Compound  Method  Result
protonolysis channel of the gas-phase RuF5 + CH3CH(CH3)OH reaction leading to Ru(CH3CH(CH3)O)F4 + HF  ωB97X-D3(BJ)  d(Ru–O) of the new bond in the first product 1.78 Å; Mayer bond order of the new Ru-O bond in the first product 1.21; partial atomic charge (Hirshfeld) on Ru in product 1 0.95 e; d(H–F) of the new bond in the second product 0.93 Å; Mayer bond order of the new H-F bond in the second product 0.97
gas-phase protolysis Ru(CH3)Cp(CO)2 + CH3CH2OH → Ru(CH3CH2O)Cp(CO)2 + CH4  ωB97X-D3(BJ)  d(Ru–O) of the new bond in the first product 2.01 Å; Mayer bond order of the new Ru-O bond in the first product 0.76; partial atomic charge (Hirshfeld) on Ru in product 1 0.39 e; d(H–C) of the new bond in the second product 1.10 Å; Mayer bond order of the new H-C bond in the second product 1.00